Computed values

Pn-3m SiC2N4(111), distorted by relaxation, on P63/mmc Co(10-10) was studied in r2SCAN+rVV10 (remark: an idealized interface; this method failed its lab check), where its relaxed-ion interfacial 1/C equals -1.7 m²/F and its ΔEOT in the static (relaxed-ion) limit equals -0.6 Å.
Within r2SCAN+rVV10, Fm-3m YB12(111) on Fm-3m Ir(111) is found to have an interfacial work of separation of 5.92 J/m², a smallest cross-interface atomic separation of 2.16 Å and a contact potential difference (CPD) of 0.22 eV.
the CuAl (001) [C2/m]/LaCuO2 (01-12) [R-3m] interface was studied in r2SCAN+rVV10 (remark: this method failed a lab check: work of separation), where its interfacial work of separation equals 1.37 J/m².
Within r2SCAN+rVV10 with dielectric-dependent hybrid r2SCAN band edges, GaSb (100) [F-43m]/CdSe (100) [F-43m], fit 3 (remark: this method missed its lab check) is found to have a barrier height for electrons going from CdSe to GaSb of 0.17 eV.
the crystalline MoRu/a-Al2O3 interface was studied in r2SCAN (remark: a learned potential made the glass), where its vacuum WF of the gate electrode with the dielectric removed equals 4.565 eV and its ideal work of separation with unrelaxed surfaces equals 2.143 J/m².
a TiSi2 contact on O-terminated diamond (100) was studied in r2SCAN with HSE06 band edges (remark: this method failed its lab check), where its Schottky barrier height for electrons equals 3.05 eV and its Schottky barrier height for holes equals 2.25 eV.
a NiAs contact on GaAs (110) was studied in r2SCAN with HSE06 band edges (remark: this method failed a lab check: a barrier's change between two contacts on one III–V crystal; this method failed a lab check: a barrier's change between two nitrides or other such compounds on Si or Ge), where its Schottky barrier height for electrons equals 0.61 eV and its Schottky barrier height for holes equals 0.61 eV. Measurements on NiAs on GaAs find a Schottky barrier for electrons of 0.73 eV (film, (001) face, 1e+17 carriers per cm³, 298 K, effective barrier height, ideality factor 1.1, n-type Si-doped, MBE-grown NiAs, I-V).
the Co (10-10)–monolayer BiOBr interface was studied in r2SCAN+rVV10, where its work of separation without relaxation equals 0.609 J/m², its monolayer–substrate separation equals 2.506 Å, its work function Φ of the contact equals 4.874 eV and its sheet-induced vacuum level shift equals -0.629 eV.
Within r2SCAN+rVV10, the Sc5Si3 (10-10) [P6_3/mcm]/AgScO2 (0001) [R-3m] interface is found to have a smallest cross-interface atomic separation of 1.96 Å and an interface dipole barrier of 1.22 eV.
Within r2SCAN+rVV10, Fm-3m PbS(100) on R-3 CaPdF6(11-20) is found to have an interfacial work of separation of 1.04 J/m², a smallest cross-interface atomic separation of 2.23 Å and an interface dipole barrier of -2.45 eV.
P63/mmc WS2(0001) on P42/mnm TiO2(101) was studied in r2SCAN+rVV10 with HSE06 band edges, where its barrier height for holes going from WS2 to TiO2 equals 1.98 eV and its barrier height for electrons going from TiO2 to WS2 equals 0.11 eV.
an Os contact on GaN (10-10) was studied in r2SCAN, where its interfacial energy per unit area (γ_int) equals 3.23 J/m².
a Dy contact on CdZnTe2 (001) was studied in r2SCAN with HSE06 band edges (remark: this method failed a lab check: a barrier's change between two contacts on one III–V crystal; this method failed a lab check: a barrier's change between two nitrides or other such compounds on Si or Ge; 4f levels left out), where its Schottky barrier height for electrons equals 0.46 eV and its Schottky barrier height for holes equals 1.02 eV.
Fm-3m CaF2(110) on F-43m ZnSe(110) was studied in r2SCAN+rVV10 with HSE06 band edges, where its barrier height for holes going from CaF2 to ZnSe equals -4.59 eV and its barrier height for electrons going from ZnSe to CaF2 equals 2.56 eV.
the interface of Pb0.5Ca0.5SnO3 with SrZrO3, strained to PrScO3 (001) was studied in a dielectric-dependent hybrid + SOC, where its barrier height for holes going from Pb0.5Ca0.5SnO3 to SrZrO3 equals 1.176 eV, its calculated band gap Eg of Pb0.5Ca0.5SnO3 equals 3.302 eV and its calculated band gap Eg of SrZrO3 equals 5.876 eV.
crystalline Pt3Sc on amorphous HfO2 with 7 O/nm² between them was studied in r2SCAN (remark: a learned potential made the glass; this method failed its lab check), where its EWF equals 5.508 eV.
Within a dielectric-dependent hybrid + SOC, the interface of LaSc0.75Al0.25O3 with YLuO3, strained to LaSc0.75Al0.25O3 (001) (remark: this method failed a lab check: barrier for electrons) is found to have a barrier height for electrons going from LaSc0.75Al0.25O3 to YLuO3 of 0.340 eV.
Within HSE06, TiN(001) film on InP(001) substrate, Pt on the Ti site at the interface (1.43×10¹⁴ atoms/cm²) (remark: the Fermi level reaches a band edge; an idealized interface; the same calculation in r2SCAN failed its lab check on Si and Ge) is found to have an electron SBH of -0.23 eV and a ΦBp of 1.58 eV.
Within r2SCAN+rVV10, the Sb (01-12)–monolayer WSe2 interface is found to have a work of separation without relaxation of 0.342 J/m², a monolayer–substrate separation of 3.479 Å, a work function Φ of the contact of 4.179 eV and a sheet-induced vacuum level shift of 0.036 eV.
Within r2SCAN, a Pt3In contact on CdSe (0001) is found to have an interfacial energy per unit area (γ_int) of 0.86 J/m².
Within r2SCAN+rVV10, the HfB12 (110) [Fm-3m]/Cu2O (110) [Pn-3m] interface is found to have a smallest cross-interface atomic separation of 2.01 Å and an interface dipole barrier of 0.08 eV.
I-42m Cu2ZnSiTe4(001) on F-43m AlSb(110) was studied in r2SCAN+rVV10, where its interfacial work of separation equals 0.50 J/m², its smallest cross-interface atomic separation equals 2.40 Å and its interface dipole barrier equals -0.12 eV.
the Sb2Se3 (100) [Pnma]/CdS (110) [F-43m] interface was studied in r2SCAN+rVV10, where its interfacial work of separation equals 0.36 J/m², its smallest cross-interface atomic separation equals 3.01 Å and its interface dipole barrier equals -0.56 eV.
Within r2SCAN+rVV10 with HSE06 band edges, Na(110) on LaScO3(001) (orthorhombic perovskite structure) is found to have a Schottky barrier height for electrons of 1.54 eV.